compound; symmetry; system; theory; remark; result
SrCu2F6; #162; on the lattice of SrNi2F6; r2SCAN meta-GGA; doubtful: the result may have an error that comes from the set-up or the analysis; frequency of the lowest Γ-point optical mode (negative values denote imaginary frequencies) -1522 cm⁻¹
CuAlSn2O6; #146; at 8 GPa; PET-OMat-S (machine-learned potential); -; frequency of the lowest Γ-point optical mode (negative values denote imaginary frequencies) 84.38 cm⁻¹
Ta2V3Cr; #166; -; PET-OMat-S (machine-learned potential); -; frequency of the lowest Γ-point optical mode (negative values denote imaginary frequencies) 148.9 cm⁻¹
ZnCdGeSe4; I-4; -; DFT (PBEsol); -; "frequency of the lowest Γ-point optical mode (negative values denote imaginary frequencies) 59.42 cm⁻¹; average high-frequency dielectric constant 7.635; orientationally averaged refractive index in the long-wavelength limit 2.763"
ThSi2-type YSi2; I41/amd; -; r2SCAN meta-GGA; -; frequency of the lowest Γ-point optical mode (negative values denote imaginary frequencies) 109.1 cm⁻¹
MgCd2S3; #164; +4.5% biaxial strain in the (0001) plane, other dimensions held; r2SCAN meta-GGA; -; "frequency of the lowest Γ-point optical mode (negative values denote imaginary frequencies) 43.92 cm⁻¹; average high-frequency dielectric constant 6.777; orientationally averaged refractive index in the long-wavelength limit 2.603"
CdAsO2Cl; #11; -; SevenNet-0+D3(BJ) (machine-learned potential); -; frequency of the lowest Γ-point optical mode (negative values denote imaginary frequencies) -149.2 cm⁻¹
MgZnHg4Se4Te2; #8; at 2 GPa; PET-MAD-S 1.6 (machine-learned potential); -; frequency of the lowest Γ-point optical mode (negative values denote imaginary frequencies) 18.06 cm⁻¹
Cs2PdBr4; I4/mmm; -; r2SCAN meta-GGA; -; "frequency of the lowest Γ-point optical mode (negative values denote imaginary frequencies) 23.50 cm⁻¹; average high-frequency dielectric constant 2.763; orientationally averaged refractive index in the long-wavelength limit 1.662"
Be3MgS2Se2; #160; -; SevenNet-l3i5 (machine-learned potential); -; frequency of the lowest Γ-point optical mode (negative values denote imaginary frequencies) 46.04 cm⁻¹
CO2 (carbon dioxide); #166; at 6 GPa; MACE-MPA-0+D3(BJ) (machine-learned potential); -; frequency of the lowest Γ-point optical mode (negative values denote imaginary frequencies) 205.2 cm⁻¹
In4GaAsSb4; #160; -; r2SCAN meta-GGA; -; frequency of the lowest Γ-point optical mode (negative values denote imaginary frequencies) 27.33 cm⁻¹
In3GaAs2Sb2; C2/m; -; DFT (PBEsol); -; frequency of the lowest Γ-point optical mode (negative values denote imaginary frequencies) 50.97 cm⁻¹
NbNi2Si2; #139; -; DFT (PBEsol); -; frequency of the lowest Γ-point optical mode (negative values denote imaginary frequencies) 161.6 cm⁻¹
Hf2ZrS3Se3; P3m1; -; rVV10; -; frequency of the lowest Γ-point optical mode (negative values denote imaginary frequencies) 18.76 cm⁻¹
InGa3N4; R3m; +2.25% shear strain between [1-100] and [11-20]; r2SCAN meta-GGA; -; frequency of the lowest Γ-point optical mode (negative values denote imaginary frequencies) 75.84 cm⁻¹
Fe2CoPb; #216; -; BEEF-vdW; -; frequency of the lowest Γ-point optical mode (negative values denote imaginary frequencies) 146.3 cm⁻¹
PdAu2Sn4; #166; +2% uniaxial strain along [0001]; PET-MAD-S 1.6 (machine-learned potential); -; frequency of the lowest Γ-point optical mode (negative values denote imaginary frequencies) 29.92 cm⁻¹
La2GaNiO6; #148; -; PET-OMat-S (machine-learned potential); -; frequency of the lowest Γ-point optical mode (negative values denote imaginary frequencies) 50.12 cm⁻¹
Pt6InGe; I-42m; -; DFT (PBEsol); -; frequency of the lowest Γ-point optical mode (negative values denote imaginary frequencies) 25.72 cm⁻¹
LaRhAs; #109; -2.25% biaxial strain in the (001) plane; HSE06 hybrid DFT; -; frequency of the lowest Γ-point optical mode (negative values denote imaginary frequencies) 73.51 cm⁻¹
HOF; #19; at 4 GPa; MACE-MPA-0+D3(BJ) (machine-learned potential); doubtful: it relaxed to a cell whose proportions differ from the given one's by over 8%; frequency of the lowest Γ-point optical mode (negative values denote imaginary frequencies) 111.7 cm⁻¹
MnAlSn; #62; +1.6% biaxial strain in the (001) plane; DFT (PBEsol); -; frequency of the lowest Γ-point optical mode (negative values denote imaginary frequencies) 94.56 cm⁻¹
Re3Al2Si4; #5; -; DFT (PBEsol); -; frequency of the lowest Γ-point optical mode (negative values denote imaginary frequencies) 112.0 cm⁻¹